Simulation summary

formula  space group  case  theory  bulk modulus K [GPa]  measured
zinc blende gallium antimonide  -  -  r2SCAN+D3(BJ)  54  bulk modulus = 56 GPa (zincblende)
Al2B3GaN6  Cm, No. 8  -  SevenNet-0+D3(BJ) (machine-learned potential)  252  -
Sn3PbSi  R3m  -  PET-MAD-S 1.6 (machine-learned potential)  43  -
CoFeNiPd  P4mm, No. 99  -  EAM (force field)  167  -
CrMo2N4Ta  P3m1, No. 156  -  MACE-MPA-0 (machine-learned potential)  357  -
HfWSiGe  Pmmm  -  PBE  159  -
rock salt indium nitride  Fm-3m, No. 225  on the lattice of ScN  PET-OMAD-S (machine-learned potential)  299  unstrained InN (rocksalt, Fm-3m): bulk modulus = 170 GPa
Cu3Au-type Pt3Zn  -  -  CHGNet 0.3.0 (machine-learned potential)  209  -